{"compound": "LuSe2S", "space_group": "Cmcm", "method": "vdW-DF3-opt2", "net spin moment [Bohr magnetons per atom]": 0.00}
{"compound": "CrB-type NbB", "method": "r2SCAN+rVV10", "net spin moment [Bohr magnetons per atom]": 0.00}
{"compound": "rhombohedral MgInGaO4", "space_group": "R3m", "method": "DFT-r2SCAN", "net spin moment [Bohr magnetons per atom]": 0.00}
{"compound": "CdZnGe2P4", "space_group": "I-4", "method": "DFT-HSE06", "net spin moment [Bohr magnetons per atom]": 0.00}
{"compound": "orthorhombic Au2Sn", "space_group": "Pnma", "method": "DFT-r2SCAN", "net spin moment [Bohr magnetons per atom]": 0.00}
{"compound": "orthorhombic YSeF", "space_group": "Pmmn", "method": "r2SCAN+D4", "net spin moment [Bohr magnetons per atom]": 0.00}
{"compound": "rhombohedral Li2MgIrGe", "space_group": "R3m", "method": "DFT-PBE", "net spin moment [Bohr magnetons per atom]": 0.00}
{"compound": "trigonal ZnSb2O6", "space_group": "P-31m", "method": "DFT-r2SCAN", "net spin moment [Bohr magnetons per atom]": 0.00}
{"compound": "KH", "space_group": "Fm-3m", "method": "rev-vdW-DF2", "net spin moment [Bohr magnetons per atom]": 0.00}
{"compound": "cubic V7Pt", "space_group": "Pm-3", "method": "DFT-r2SCAN", "net spin moment [Bohr magnetons per atom]": 0.00}
{"compound": "Zr3O", "space_group": "P-31m", "method": "DFT-r2SCAN", "net spin moment [Bohr magnetons per atom]": 0.00}
{"compound": "hexagonal YNiP", "space_group": "P-6m2", "method": "DFT-r2SCAN", "net spin moment [Bohr magnetons per atom]": 0.00}
{"compound": "orthorhombic Na5As2H", "space_group": "Amm2", "method": "DFT-r2SCAN", "net spin moment [Bohr magnetons per atom]": 0.00}
{"compound": "calcite-type AlBO3", "space_group": "R-3c", "method": "DFT-r2SCAN", "net spin moment [Bohr magnetons per atom]": 0.00}
{"compound": "mariinskite (BeCr2O4)", "method": "r2SCAN+U", "net spin moment [Bohr magnetons per atom]": 0.00}
{"compound": "ZnGeAsP", "space_group": "P2", "method": "DFT-HSE06", "net spin moment [Bohr magnetons per atom]": 0.00}
{"compound": "fcc Ge", "method": "DFT-r2SCAN", "net spin moment [Bohr magnetons per atom]": 0.00}
{"compound": "orthorhombic La3Ir2C2Br2", "space_group": "Immm", "method": "r2SCAN+rVV10", "net spin moment [Bohr magnetons per atom]": 0.00}
{"compound": "KSrCu2P2", "space_group": "P-3m1", "method": "r2SCAN+rVV10", "net spin moment [Bohr magnetons per atom]": 0.00}
{"compound": "Zr3NiIr2Bi3", "space_group": "Imm2", "method": "DFT-PBEsol", "net spin moment [Bohr magnetons per atom]": 0.00}
{"compound": "ScMoCrGa", "space_group": "P42/mmc", "method": "r2SCAN+rVV10", "net spin moment [Bohr magnetons per atom]": 0.00}
{"compound": "tetragonal LiI", "space_group": "P4/nmm", "method": "HSE06+D3", "net spin moment [Bohr magnetons per atom]": 0.00}
{"compound": "rhombohedral LaAgAl2", "space_group": "R-3m", "method": "DFT-PBEsol", "net spin moment [Bohr magnetons per atom]": 0.00}
{"compound": "tetragonal Zr2AuH2", "space_group": "I4/mmm", "method": "DFT-r2SCAN", "net spin moment [Bohr magnetons per atom]": 0.00}